Calculated properties

* GaS, freestanding sheet: PBE ionization energy 6.27 eV